Calculated properties

According to RPBE//r2SCAN+rVV10, the etch step (*Ge)GeF3 + H2O(g) → *GeH + GeF3(OH)(g) (H2O breaking the last Ge-Ge back bond; once the site has reacted with 2 HF) on H-terminated Ge(111) (one H per surface Ge atom) (1.25 nm² cell) (remark: not checked against measurements; may include the relief of strain in an etched pit) has a ΔE (separated reactants → separated products) of -0.06 eV, a relative energy of the adsorbed product state (separated reactants = 0) of 0.21 eV and a desorption energy E_des of the volatile product of -0.27 eV.
At the HSE06 (relaxed in HSE06) level, an interstitial O2 molecule in amorphous In-Ga-Zn oxide (In:Ga:Zn = 3:1:1) (at a site beside a void where it rests at charge 0 as a triplet O2 molecule, with O bonded to no metal, and O bonded to no metal) (remark: a learned potential made the glass; not checked against measurements, and a related check on crystals missed; one site in one model; includes a lasting rearrangement of the glass) shows a trap depth E_c − E_t (0/2−) of 0.56 eV and a trap depth E_c − E_t (1−/2−) of 0.74 eV.
According to PBE0-D3(BJ)/SMD//B3LYP-D4, aqueous HF–H3PO4 etching of the Si-O bond of Si(OH)2-O in the ring cluster Si(OH)2O(SiH2O) (model of strained SiO2) (3 further explicit waters, etchant at 1 mol/L, its parts already together, associative path) (remark: this method missed its lab check) has a Gibbs free energy of the reactant complex relative to the separated reactants at 25 °C of 7.6 kJ/mol, a Gibbs energy of activation for TS1 measured from the separated reactants (Si-F formation and H transfer, 25 °C) of 21.3 kJ/mol, a ΔG_IM relative to the sum of the isolated reactants (adduct intermediate, T = 25 °C) of -22.6 kJ/mol and a Gibbs free energy change from the separated reactants to the product complex at 25 °C of -99.0 kJ/mol.
At the r2SCAN+rVV10 level, the etch step CF4(g) → CF3 (on 1 Au) + F (on 3 Au) (CF4 breaking its C-F bond) on Au(111) at zero adsorbate coverage (1.16 nm² cell) (remark: not checked against measurements) shows an E_a from the adsorbed state of 2.66 eV, an energy of the transition state relative to the isolated reactants of 2.42 eV, an E_a,rev of 1.37 eV and an effective activation energy E_a,eff (largest uphill climb from any state to a later one) of 2.66 eV.
At the RPBE//rev-vdW-DF2 level, adsorbed Si2H6 on Ir(111) with preadsorbed Cl at 7.8 atoms/nm² (1.03 nm² cell) (remark: the same calculation in rev-vdW-DF2 missed its lab check on clean surfaces; the layer rearranges into a higher form than its reference, and a lower one may exist; a pose with a barely broken bond is lower; an adsorbed state may be short-lived; it may split as it lands; the search may have missed a lower arrangement of the layer) shows an adsorption energy ΔE_ads (exothermic negative) of 0.64 eV.
At the HSE06-D3(BJ)//r2SCAN+rVV10 with a CCSD(T) cluster correction level, the reaction CH3* → CH2* + H* (decomposition of an adsorbed fragment; the group's H moves to a surface C atom that is bonded to its site) at two bonded surface atoms (C-CH3 and bare C) on otherwise hydrogen-covered diamond (110) surface (1.07 nm² cell) (remark: not checked against measurements) shows a ΔE_r of -0.10 eV.
At the rev-vdW-DF2 level, the reaction Ni(dmap)2* → Ni(dmap)* + dmap* on Ni/Si-terminated NiSi(111) (dmap: 1-dimethylamino-2-propoxide) (remark: this method missed its lab check) shows a reaction barrier measured from the adsorbed reactant of 0.27 eV and a TS energy vs. gas-phase reactant of -4.44 eV.
According to r2SCAN+rVV10, SiMe2(NMe2)2 adsorbed on bare MgO(100) (coverage 0.71 per nm², intact) has a surface deformation energy of 0.20 eV, a molecular deformation energy on adsorption of 0.55 eV, an E_int between the deformed adsorbate and surface of -1.72 eV and a change in nonlocal dispersion energy on adsorption of -0.60 eV.
At the ωB97X-D3(BJ) level, the gas-phase ligand-exchange reaction MoBr4 + SiH2Cl2 → MoHBr3 + SiHBrCl2 shows a transition-state entropy at 298 K and 1 bar (relative to the separated reactants, triplet path) of -167.3 J/(mol K) and a zero-point contribution to the transition-state enthalpy (relative to the separated reactants, triplet path) of 3.1 kJ/mol.
At the PBEsol on HSE06 geometries level, a complex of fluorine on the oxygen site and an interstitial hydrogen atom in cubic Y2O3 (Ia-3) (charge -1, spin 1/2, about C1 symmetry, nucleus: O with 4 Y at 2.22 to 2.28 Å, 4.02 Å from the atom with the most spin) shows an a_iso(¹⁷O) of -13.1 MHz, a ¹⁷O anisotropic HFCC A_aniso (A∥ = A_iso + 2A_aniso) of -2.97 MHz, a ¹⁷O quadrupole coupling constant of -0.81 MHz and an atomic spin population (Voronoi partitioning) of 0.059 electrons.
According to DFT (PBEsol), the band of the Mo-O stretch of O bonded to Mo and Ru (one mode per cell) at the reacting site after the step MoO2Cl2 → MoO2Cl* + Cl* on Ru(0001), with a quarter layer of O in hcp hollows (2×2) (1.0 nm² cell) (remark: such values missed their lab check in r2SCAN+rVV10; the product may have lower forms) has a harmonic vibrational wavenumber ν̃ of 779 1/cm.
According to TASK, a vacant Si site near the boundary between Si2N2O and a Si(001) substrate (3.5 Å into the Si from interface 1) (remark: one site in one model; one charge is only metastable; a nearby site is lower; a lower state of another sort isn't counted; a broken-symmetry spin state; the same calculation in HSE06 missed its lab check) has an E_t − E_v (+2/+1), Si of -0.61 eV.